Calculations on Tl2MnSnTe4 (I-42m) with r²SCAN+rVV10 and PBEsol+U yield a largest thickness-shear coupling k² of 0.1 %, a highest e31,f under substrate clamping of 0.08 C/m2 and an energy harvesting figure of merit in the optimum orientation of 0.02 GPa.
Calculations on Cr1 Ge1 O6 Sn1 (P4_2nm) with r²SCAN+U and HSE06 yield a largest thickness-shear coupling k² of 17.3 %, a highest e31,f under substrate clamping of 2.58 C/m2 and an energy harvesting figure of merit in the optimum orientation of 25.5 GPa.
Calculations on Ba1 O3 (Aea2) with DFT (r2SCAN) yield a largest thickness-shear coupling k² of 9.7 %, a highest e31,f under substrate clamping of 0.72 C/m2 and an energy harvesting figure of merit in the optimum orientation of 7.6 GPa.
Calculations on Ag1 Ga1 Sn1 Te4 (I-4) with r²SCAN+rVV10 and r²SCAN yield a largest thickness-shear coupling k² of 1.4 %, a highest e31,f under substrate clamping of 0.23 C/m2 and an energy harvesting figure of merit in the optimum orientation of 0.42 GPa.
Calculations on Ag2 P2 Si1 (I-42d) with DFT (r2SCAN) yield a largest thickness-shear coupling k² of 0.6 %, a highest e31,f under substrate clamping of 0.28 C/m2 and an energy harvesting figure of merit in the optimum orientation of 0.61 GPa.
Calculations on Ba1 Ga4 O7 (Pmn2_1) with DFT (r2SCAN) yield a largest thickness-shear coupling k² of 8.9 %, a highest e31,f under substrate clamping of 0.59 C/m2 and an energy harvesting figure of merit in the optimum orientation of 3.0 GPa.
With DFT (r2SCAN), we obtain for Ba1 Mo2 O9 Te1 (P2_1) a largest thickness-shear coupling k² of 17.8 %, a highest e31,f under substrate clamping of 1.15 C/m2 and an energy harvesting figure of merit in the optimum orientation of 5.1 GPa.
Calculations on NiCoMnF6 (P42nm) with r²SCAN+U and HSE06 yield a largest thickness-shear coupling k² of 0.0 %, a highest e31,f under substrate clamping of 0.02 C/m2 and an energy harvesting figure of merit in the optimum orientation of 0.01 GPa.